Crystal; Symmetry; System; Method; Remark; ΔE_f [eV]
Hf3ZrO8; Amm2; neutral Hf vacancy (site 1 of 2), 24-atom cell, from the pure elements; GGA-PBEsol; -; 16.58
ordered In0.75Ga0.25Sb0.25P0.75; R3m; neutral Sb-on-Ga antisite defect, 32 atoms per supercell, pure elements as reference; PBE+D3; doubtful: it includes the strain energy of another functional's geometry; 1.61
LiHgP; R3m; neutral Li vacancy, (111) biaxial strain ε = +3%, 24-atom cell, relative to the pure elements; GGA-PBE; doubtful; 1.56
HfTaN2; P-6m2; neutral N vacancy, 36 atoms per supercell, pure elements as reference; GGA-PBE; -; 2.90
Rb4VS4; P-43m; neutral vanadium vacancy, 36 atoms per supercell, pure elements as reference; PET-OMat-S (machine-learned potential); -; 1.66
NaSr2LaTi4O12; P-42m; neutral Ti-on-Sr antisite defect (20-fold site), 40 atoms per supercell, pure elements as reference; GGA-PBE; -; 3.42
B1 PbSe; -; neutral H interstitial defect, 32 atoms per supercell, pure elements as reference; PET-OMAD-S (machine-learned potential); -; 1.02
TaC; P63mc; neutral C interstitial, 36-atom cell, Ta-rich; GGA-PBE; -; 1.80
HfTaNbC3; Imm2; neutral Ta vacancy, 30-atom cell, from the pure elements; GGA-PBEsol; -; 5.96
ordered Sn0.5Ge0.25Si0.25; P3m1; neutral Sn vacancy (next to 1 Ge and 3 Sn), 32 atoms per supercell, pure elements as reference; MACE-MPA-0 (machine-learned potential); -; 0.38
WPtS3Te; P3m1; neutral Pt interstitial, 24 atoms per supercell, pure elements as reference; rev-vdW-DF2; -; 0.36
ordered In0.4Ga0.6As; Cm; neutral As vacancy (site 2 of 5), 30 atoms per supercell, pure elements as reference; PET-MAD-S 1.6 (machine-learned potential); -; 2.10
LiAg3; P63/mmc; neutral Ag interstitial, 24-atom supercell at +3% equibiaxial strain parallel to (0001), Ag-rich growth conditions; GGA-PBEsol; -; 1.41
ordered InSe0.75S0.25; P3m1; neutral Se-on-S antisite defect, 32 atoms per supercell, pure elements as reference; PBE+D3(BJ); -; 0.19
RuCuAl4; R-3m; neutral H interstitial defect, 24 atoms per supercell, pure elements as reference; DFT-LDA; doubtful: it includes the strain energy of another functional's geometry; -0.42
TiMoSi2; Pmn21; neutral Si-on-Ti antisite defect, 32 atoms per supercell, pure elements as reference; GGA-PBEsol; doubtful: it includes the strain energy of another functional's geometry; 3.57
TaSn2S6; P-3m1; neutral Sn-on-S antisite defect (site 1 of 3), 36 atoms per supercell, pure elements as reference; PBE+D3(BJ); -; 1.91
InBTeF4; F-43m; neutral Te-on-In antisite defect, 28 atoms per supercell, pure elements as reference; r2SCAN meta-GGA; -; 1.55
CsCaI2Br; Pmmm; neutral I-on-Br antisite, 30-atom cell, from the pure elements; PBE+D3(BJ); doubtful: it includes the strain energy of another functional's geometry; 0.66
ordered In0.4Ga0.6Sb; P1; neutral In vacancy (site 1 of 2), 30 atoms per supercell, pure elements as reference; GGA-PBE; doubtful; 1.77
ordered Mo0.75W0.25S2; Imm2; neutral W-on-Mo antisite defect (site 1 of 2), 24 atoms per supercell, pure elements as reference; PET-OMAD-S+D3(BJ) (machine-learned potential); -; 0.21
Cs2LiInBr6; Fm-3m; neutral Cs vacancy, 30 atoms per supercell, pure elements as reference; SevenNet-0 (machine-learned potential); -; 3.67
ordered GaSe0.75S0.25; P3m1; neutral S-on-Se antisite defect (site 2 of 3), 32 atoms per supercell, pure elements as reference; SevenNet-0+D3(BJ) (machine-learned potential); -; -0.29
RuIr; P-6m2; neutral Ru vacancy, supercell of 36 atoms, under ruthenium-rich conditions; DFT-LDA; -; 2.00
MgZnSn2O6; R3; neutral Sn vacancy (site 1 of 2), 40-atom cell, from the pure elements; GGA-PBEsol; -; 10.22
Lu2IrAgBi2; R3m; neutral Lu-on-Ir antisite defect, 24 atoms per supercell, pure elements as reference; rev-vdW-DF2; doubtful: it includes the strain energy of another functional's geometry; 3.50
In3Ga2As3Sb2; Cm; neutral In vacancy (next to 1 As and 3 Sb), 30-atom cell, from the pure elements; MACE-MPA-0+D3(BJ) (machine-learned potential); -; 0.69
ThB6; Pm-3m; neutral H interstitial defect, supercell of 28 atoms, under boron-rich conditions; PET-MAD-S 1.6 (machine-learned potential); -; 1.14
PtBi2; I4/mmm; neutral Pt vacancy, supercell of 27 atoms, under bismuth-rich conditions; PET-OMat-S (machine-learned potential); -; -0.07
CoNi3Si4; Pm; neutral Co-on-Si antisite defect (site 1 of 4), 32 atoms per supercell, pure elements as reference; PET-OMat-S (machine-learned potential); -; 2.14
Ga3Al3PSb5; P3m1; neutral Ga vacancy (site 2 of 3), 36 atoms per supercell, pure elements as reference; r2SCAN meta-GGA; doubtful: it includes the strain energy of another functional's geometry; 2.26
Pb2TiSnO6; I4mm; neutral O vacancy (site 2 of 3), 30-atom cell, from the pure elements; MACE-MPA-0 (machine-learned potential); -; 3.16